DFT results

According to PBE0-D3(BJ), the gas-phase reaction ZnH(OMe) → Zn + MeOH (remark: not checked against measurements) has a one-step activation enthalpy at 298 K of 248.9 kJ/mol and a one-step activation entropy at 298 K and 1 bar of 15 J/(mol K). According to r2SCAN-D4//ωB97X-D3(BJ), the protonolysis reaction Rh(CH2CHCH2)3(g) + H2O2(g) → Rh(CH2CHCH2)2(OOH)(g) + CH3CHCH2(g) (remark: the same calculation in ωB97M-V missed its lab check on activation energies; the saddle lies below the separated products) has an activation enthalpy at 298 K relative to the separated reactants on the singlet surface of 12.5 kJ/mol. According to r2SCAN-D4//ωB97X-D3(BJ), the gas-phase reaction HCl + Si(OCH3)(OSiH3)3 → CH3OH + SiCl(OSiH3)3 (second reactant: a molecular model of a methoxy group; surface modeled: silica) (remark: not checked against measurements) has an activation enthalpy at 298 K relative to the separated reactants on the singlet surface of 64.5 kJ/mol. At the r2SCAN-D4//PBE0-D3(BJ) level, the gas-phase reaction Al(CH3CH(CH2)CH3)F2 → Al(CH3)F2 + CH3CHCH2 (remark: the same calculation in ωB97M-V missed its lab check on main-group barriers) shows a ΔH‡(298 K), single step of 129.0 kJ/mol. At the r2SCAN-D4//PBE0-D3(BJ) level, the gas-phase reaction Co(MeCp)2 + HF → Co(MeCp)F + MeCpH (remark: not checked against measurements; the saddle lies below the separated products; a ground state's spin is unsure; the products need a change of spin; the barrier from the reactants' complex may be much higher) shows an apparent enthalpy barrier of the single step at 298 K, relative to infinitely separated reactants of 67.2 kJ/mol. At the PBE0-D3(BJ) level, the gas-phase reaction VCl4 + H2O → VCl3(OH) + HCl (remark: not checked against measurements; the barrier from the reactants' complex may be much higher) shows an apparent enthalpy barrier of the single step at 298 K, relative to infinitely separated reactants of 33.4 kJ/mol and a ΔS_act at 298 K, 1 bar (one step, reactants at infinite separation) of -138 J/(mol K). At the ωB97M(2)//PBE0-D3(BJ) level, the gas-phase reaction Al(CH3CH(CH2)CH3)2(N(CH3)2) → Al(CH3CH(CH2)CH3)(N(CH3)2)(CH3) + CH3CHCH2 (remark: the same calculation in ωB97M-V missed its lab check on main-group barriers) shows a ΔH‡(298 K), single step of 184.4 kJ/mol. According to ωB97M-V//ωB97X-D3(BJ), the gas-phase reaction SiCl3(CH2CH2CH3) + Si(O)(OSiH3)3 → SiCl3(CH2CH2CH2) + Si(OH)(OSiH3)3 (second reactant: a molecular model of a non-bridging oxygen, which is an Si-O radical; surface modeled: silica) (remark: not checked against measurements) has an enthalpic barrier at 298 K from infinitely separated reactants along the doublet reaction path of -22.0 kJ/mol. According to CCSD(T)//ωB97X-D3(BJ), the protonolysis reaction TiBr4(g) + CH3OH(g) → Ti(CH3O)Br3(g) + HBr(g) (remark: the same calculation in ωB97M-V missed its lab check on activation energies; its basis overbinds saddles with such heavy atoms, so the barrier is probably too low) has an activation enthalpy at 298 K relative to the separated reactants on the singlet surface of 23.3 kJ/mol. According to r2SCAN-D4//ωB97X-D3(BJ), the gas-phase protolysis Ir(EtCp)(cod) + HCOOH → Ir(HCOO)(cod) + EtCpH (EtCpH: 1-ethylcyclopentadiene, cod: 1,5-cyclooctadiene) (remark: the same calculation in ωB97M-V missed its lab check on activation energies; the saddle lies below the separated products) has an activation enthalpy at 298 K relative to the separated reactants on the singlet surface of 59.0 kJ/mol. According to PBE0-D3(BJ), the gas-phase reaction Hf(OiPr)4 + NH3 → Hf(NH2)(OiPr)3 + iPrOH (remark: not checked against measurements; the saddle lies below the separated products; the barrier from the reactants' complex may be much higher) has an apparent enthalpy barrier of the single step at 298 K, relative to infinitely separated reactants of 32.5 kJ/mol and a ΔS_act at 298 K, 1 bar (one step, reactants at infinite separation) of -186 J/(mol K). At the r2SCAN-D4//ωB97X-D3(BJ) level, the gas-phase ligand exchange MoH2Cp2 + AlH3 → MoH3Cp + AlH2Cp (remark: not checked against measurements; the saddle lies below the separated products) shows a H(TS) − H(separated reactants) at 298 K on the triplet (S = 1) surface of 53.4 kJ/mol. According to ωB97M(2)//PBE0-D3(BJ), the gas-phase reaction TaF5 + H2 → TaHF4 + HF (remark: not checked against measurements; the saddle lies below the separated products) has an apparent enthalpy barrier of the single step at 298 K, relative to infinitely separated reactants of 148.9 kJ/mol. According to CCSD(T)//PBE0-D3(BJ), the gas-phase reaction Ga(OEt) → GaH + MeCHO (remark: not checked against measurements; the saddle lies below the separated products) has a one-step activation enthalpy at 298 K of 167.8 kJ/mol. At the CCSD(T)//PBE0-D3(BJ) level, the gas-phase reaction BH2(OiPr) → BH + iPrOH (remark: not checked against measurements; the saddle lies below the separated products) shows a one-step activation enthalpy at 298 K of 454.5 kJ/mol. At the ωB97M-V//PBE0-D3(BJ) level, the gas-phase reaction Si2H6 + HF → SiH3F + SiH4 (remark: not checked against measurements; the barrier from the reactants' complex may be much higher) shows an apparent enthalpy barrier of the single step at 298 K, relative to infinitely separated reactants of 140.1 kJ/mol, a Gibbs free energy of activation at 298 K and 1 bar (one step, relative to separated reactants) of 179 kJ/mol, a Gibbs free energy of activation at 500 K and 1 bar (one step, relative to separated reactants) of 205 kJ/mol and a Gibbs free energy of activation at 700 K and 1 bar (one step, relative to separated reactants) of 232 kJ/mol. According to ωB97M-V//ωB97X-D3(BJ), the gas-phase reaction SiCl(CH3)3 + Si(OOH)(OSiH3)3 → Si(CH3)3(OOSi(OSiH3)3) + HCl (second reactant: a molecular model of a hydroperoxide; surface modeled: silica) (remark: not checked against measurements) has an activation enthalpy at 298 K relative to the separated reactants on the singlet surface of 98.9 kJ/mol. At the PBE0-D3(BJ)//ωB97X-D3(BJ) level, the protonolysis reaction RuOF4(g) + N2H4(g) → RuO(NH2NH)F3(g) + HF(g) (remark: the same calculation in ωB97M-V missed its lab check on activation energies) shows an activation enthalpy at 298 K relative to the separated reactants on the singlet surface of -78.1 kJ/mol. According to r2SCAN-D4//PBE0-D3(BJ), the gas-phase reaction GaCl2(NEt2) → GaHCl2 + EtN=CHMe (remark: not checked against measurements) has a one-step activation enthalpy at 298 K of 144.6 kJ/mol. At the PW6B95-D3(BJ)//ωB97X-D3(BJ) level, the gas-phase reaction Ru(C2H5)Cp(CO)2 + C6H5OH → Ru(OC6H5)(C2H5)(CO)2 + CpH (second reactant: a molecular model of a phenolic hydroxyl; surface modeled: an oxidised carbon mask, or a resist) (remark: not checked against measurements; the saddle lies below the separated products; part of the path wasn't followed, so the barrier may be higher) shows an activation enthalpy at 298 K relative to the separated reactants on the singlet surface of 116.1 kJ/mol. At the ωB97M(2)//ωB97M-V level, the gas-phase reaction La(OMe)3 + NH3 → La(NH2)(OMe)2 + MeOH (remark: not checked against measurements; the saddle lies below the separated products; the reactants first form a complex; the barrier from the reactants' complex may be much higher) shows an apparent enthalpy barrier of the single step at 298 K, relative to infinitely separated reactants of -8.1 kJ/mol. According to r2SCAN-D4//ωB97X-D3(BJ), the protonolysis reaction SiHCl3(g) + N2H4(g) → SiHCl2NHNH2(g) + HCl(g) (remark: the same calculation in ωB97M-V missed its lab check on activation energies) has an activation enthalpy at 298 K relative to the separated reactants on the singlet surface of 25.0 kJ/mol. According to CCSD(T)//ωB97X-D3(BJ), the gas-phase addition pathway from MoO2Br2 + H2O to MoO(OH)2Br2 (remark: not checked against measurements; its basis overbinds saddles with such heavy atoms, so the barrier is probably too low) has an activation enthalpy at 298 K relative to the separated reactants on the singlet surface of 84.7 kJ/mol. According to r2SCAN-D4//ωB97X-D3(BJ), the gas-phase abstraction Ir(MeCp)(cod) + H → Ir(cyclo[CH2CH2CHCHCH2CHCHCH])(MeCp) + H2 (cod: 1,5-cyclooctadiene) (remark: the same calculation in ωB97M-V missed its lab check on activation energies) has an enthalpic barrier at 298 K from infinitely separated reactants along the doublet reaction path of -17.0 kJ/mol. According to ωB97M-V//PBE0-D3(BJ), the gas-phase reaction SiH3(CH2tBu) → SiH2 + neopentane (remark: this method missed its lab check) has a one-step activation enthalpy at 298 K of 289.8 kJ/mol, a Δ‡G (one step, 298 K, 1 bar) of 288 kJ/mol, a Δ‡G (one step, 500 K, 1 bar) of 286 kJ/mol and a Δ‡G (one step, 700 K, 1 bar) of 285 kJ/mol. According to ωB97M-V//PBE0-D3(BJ), the gas-phase reaction IrF5 + NH3 → IrF4(NH2) + HF (remark: not checked against measurements; the reactants first form a complex; the products need a change of spin; the barrier from the reactants' complex may be much higher) has an apparent enthalpy barrier of the single step at 298 K, relative to infinitely separated reactants of -115.8 kJ/mol, a Gibbs free energy of activation at 298 K and 1 bar (one step, relative to separated reactants) of -67 kJ/mol, a Gibbs free energy of activation at 500 K and 1 bar (one step, relative to separated reactants) of -34 kJ/mol and a Gibbs free energy of activation at 700 K and 1 bar (one step, relative to separated reactants) of -2 kJ/mol. According to PW6B95-D3(BJ)//ωB97X-D3(BJ), SiH4 oxidative addition at Ir(Me-amd)(CO)2 forming IrH(Me-amd)(SiH3)(CO)2 in the gas phase (Me-amd: N,N'-dimethylacetamidinate) (remark: the same calculation in ωB97M-V missed its lab check on activation energies) has an activation enthalpy at 298 K relative to the separated reactants on the singlet surface of 46.2 kJ/mol. According to PBE0-D3(BJ)//ωB97X-D3(BJ), the protonolysis reaction SiH(CH3)3(g) + HCOOH(g) → Si(CH3)3(OCHO)(g) + H2(g) (remark: the same calculation in ωB97M-V missed its lab check on activation energies) has an activation enthalpy at 298 K relative to the separated reactants on the singlet surface of 103.5 kJ/mol. According to r2SCAN+rVV10//PBE0-D3(BJ), the gas-phase reaction Al(CH2CHCH2)(CH3)2 → Al(CH2CHCH)(CH3) + CH4 (remark: the same calculation in ωB97M-V missed its lab check on main-group barriers) has a ΔH‡(298 K), single step of 193.0 kJ/mol. At the PBE0-D3(BJ) level, the gas-phase reaction Hf(NEt2)(OMe)3 → Hf(NHEt)(OMe)3 + C2H4 (remark: not checked against measurements) shows a one-step activation enthalpy at 298 K of 269.0 kJ/mol and a one-step activation entropy at 298 K and 1 bar of -5 J/(mol K). At the ωB97M-V//PBE0-D3(BJ) level, the gas-phase reaction SiH3(iPr) → SiH4 + propene (remark: not checked against measurements) shows a one-step activation enthalpy at 298 K of 329.6 kJ/mol, a Δ‡G (one step, 298 K, 1 bar) of 331 kJ/mol, a Δ‡G (one step, 500 K, 1 bar) of 333 kJ/mol and a Δ‡G (one step, 700 K, 1 bar) of 334 kJ/mol. According to CCSD(T)//PBE0-D3(BJ), the gas-phase reaction SeH(NEt2) → Se + HNEt2 (remark: not checked against measurements; the products need a change of spin) has a one-step activation enthalpy at 298 K of 132.1 kJ/mol.